First-principles data

rev-vdW-DF2//r2SCAN+rVV10 gives the reaction HBr(g) → Br(surface) + 1/2 H2(g) on initially bare 4H-SiC(11-20) after adsorption of 7.5 Br per nm² (A = 1.07 nm² per surface cell) (remark: r2SCAN+rVV10 missed its lab check on metals) a cumulative average reaction energy up to this coverage, starting from zero of -1.15 eV. r2SCAN+rVV10 predicts that the reaction H2S(g) → S(surface) + H2(g) on S-covered Ir(100) at a coverage of 0.9 S atoms/nm², starting from the clean surface (A = 1.18 nm² per surface cell) (remark: this method missed its lab check) has a cumulative average reaction energy up to this coverage, starting from zero of -3.00 eV. rev-vdW-DF2//r2SCAN+rVV10 predicts that the reaction O(g) → O(surface) on Ge(111):Cl (1 ML Cl on the top Ge atoms) after adsorption of 0.8 O per nm² (A = 1.25 nm² per surface cell) (remark: r2SCAN+rVV10 missed its lab check on metals; a rebuilt layer, which a real surface needn't reach) has a cumulative average reaction energy up to this coverage, starting from zero of -4.48 eV. r2SCAN+rVV10 gives the reaction HI(g) → I(surface) + 1/2 H2(g) on Si(100)-p(2×2) + 1.7 I/nm², adsorbed on the bare buckled-dimer surface (A = 1.18 nm² per surface cell) (remark: this method missed its lab check on metals) a cumulative average reaction energy up to this coverage, starting from zero of -1.99 eV. RPBE//r2SCAN+rVV10 gives the reaction HCl(g) → HCl(surface, split or whole) on HCl-adsorbed GaAs(110) (surface density 2.2 HCl nm⁻², no preadsorbed species) (A = 1.35 nm² per surface cell) (remark: r2SCAN+rVV10 missed its lab check on metals) a cumulative average reaction energy up to this coverage, starting from zero of -0.78 eV and an avg. reaction energy, initial coverage 0.7 nm⁻², final coverage as stated of -0.82 eV. (RPA+rSE)@PBEsol//r2SCAN+rVV10 gives the reaction O(surface) + 2 HCl(g) → 2 Cl(surface) + H2O(g) on (0001)-oriented α-quartz SiO$_{2}$ with 2 Cl in place of each of 3.5 O atoms per nm² of its originally bare, siloxane-bridged surface (A = 1.44 nm² per surface cell) (remark: not checked against measurements; a rebuilt layer, which a real surface needn't reach) a cumulative average reaction energy up to this coverage, starting from zero of -0.33 eV.